Calculated properties

amorphous HfO2 film surface with an areal OH density of 6.7/nm², reaction O-[C2H6ClSi]* + HfCl4 → O-HfCl3* + [C2H6ClSi]Cl at a full inhibitor layer of dichlorodimethylsilane (bound by SiMe2Cl2 + H* → SiC2H6Cl* + HCl; 3.3 per nm²), in-plane cell area 1.19 nm² by HSE06-D3(BJ)//r²SCAN+rVV10 (remark: not checked against measurements; from a constrained structure, not a true saddle; one patch of a glass that a learned potential made) => transition-state energy (relative to the separated reactants) 1.58 eV, activation barrier (from the adsorbed state) 2.45 eV
clean W(110), reaction [C8H17S]* + HfCp(NMe2)3 → NMe2* + [C8H17S]Hf(C5H5)(NMe2)2 (HfCp(NMe2)3 = (cyclopentadienyl)tris(dimethylamido)hafnium) at a full inhibitor layer of 1-octanethiol (bound by OctSH → C8H17S* + ½ H2; 6.1 per nm²), in-plane cell area 1.48 nm² by optB88-vdW//r²SCAN+rVV10 (remark: not checked against measurements; an inhibitor lifts off the surface, over an unknown barrier; from a constrained structure, not a true saddle) => transition-state energy (relative to the separated reactants) 10.37 eV, activation barrier (from the adsorbed state) 11.06 eV
amorphous SiO2 film surface with an areal OH density of 4.1/nm², reaction O-[C3H9Si]* + AlHMe2 → O-AlHMe* + [C3H9Si]Me (AlHMe2 = hydridodimethylaluminium) at a full inhibitor layer of (dimethylamino)trimethylsilane (bound by SiMe3(NMe2) + H* → SiC3H9* + C2H7N; 2.8 per nm²), less one molecule per cell,, in-plane cell area 1.45 nm² by HSE06-D3(BJ)//r²SCAN+rVV10 (remark: not checked against measurements; one patch of a glass that a learned potential made; the slab has a lower form) => transition-state energy (relative to the separated reactants) 0.72 eV, activation barrier (from the adsorbed state) 1.70 eV, reaction energy (from the separated reactants to the adsorbed products) -0.45 eV, reaction energy (from the separated reactants to the separated products) -0.42 eV
bare TiN(100), reaction [C4H9S]* + ZnEt2 → Et* + [C4H9S]ZnEt (ZnEt2 = diethylzinc) at a full inhibitor layer of butanethiol (bound by BuSH → C4H9S* + ½ H2; 5.6 per nm²), 1.78 nm² cell by optB88-vdW//r²SCAN+rVV10 (remark: not checked against measurements; from a constrained structure, not a true saddle; the products lie above the transition state; the reference layer relaxed to a lower form; the top may be a constrained point on the way into the layer) => transition-state energy (relative to the separated reactants) 1.43 eV
clean Cu(111), reaction [C4H9S]* + Si(NCO)4 → NCO* + [C4H9S]Si(NCO)3 at a full inhibitor layer of butanethiol (bound by BuSH → C4H9S* + ½ H2; 6.1 per nm²), in-plane cell area 1.48 nm² by optB88-vdW//r²SCAN+rVV10 (remark: not checked against measurements; a surface atom is drawn up, over an unknown barrier; an inhibitor lifts off the surface, over an unknown barrier; from a constrained structure, not a true saddle) => transition-state energy (relative to the separated reactants) 3.32 eV, activation barrier (from the adsorbed state) 3.89 eV
clean Ru(0001), reaction [C6H4FN]H* + Ru(EtCp)2 → [C6H4FN]Ru(EtCp)* + EtCpH (Ru(EtCp)2 = bis(ethylcyclopentadienyl)ruthenium) at a full inhibitor layer of FC6H4NH2 (bound by FC6H4NH2 → C6H5NF* + ½ H2; 2.5 per nm²), in-plane cell area 1.57 nm² by rev-vdW-DF2//r²SCAN+rVV10 (remark: not checked against measurements) => transition-state energy (relative to the separated reactants) 2.01 eV, activation barrier (from the adsorbed state) 2.76 eV, reaction energy (from the separated reactants to the adsorbed products) 1.42 eV, reaction energy (from the separated reactants to the separated products) 0.63 eV
amorphous Al2O3 with 7.2 F per nm², reaction [C5H15NSi]* + HfCl4 → [C5H15NSi]·HfCl4 at a full inhibitor layer of (dimethylamino)trimethylsilane (bound by SiMe3(NMe2) → SiMe3(NMe2)*; 0.9 per nm²), 1.11 nm² cell by r²SCAN+rVV10 (remark: not checked against measurements; one patch of a glass that a learned potential made; the slab has a lower form) => transition-state energy (relative to the separated reactants) 1.15 eV, activation barrier (from the adsorbed state) 2.58 eV, reaction energy (from the separated reactants to the adsorbed products) 0.24 eV, reaction energy (from the separated reactants to the separated products) 1.09 eV
clean Mo(110), reaction [C4H9S]* + InMe3 → Me* + [C4H9S]InMe2* (InMe3 = trimethylindium) at a full inhibitor layer of butanethiol (bound by BuSH → C4H9S* + ½ H2; 5.9 per nm²), less one molecule per cell,, in-plane cell area 1.54 nm² by r²SCAN+rVV10 (remark: not checked against measurements; from a constrained structure, not a true saddle; the top may be a constrained point on the way into the layer) => transition-state energy (relative to the separated reactants) 0.44 eV